Computed values

r2SCAN predicts that Hf2Nb2Si4Sb2TeS (space group P4mm) has a magnetic moment of 0.00 μB per atom.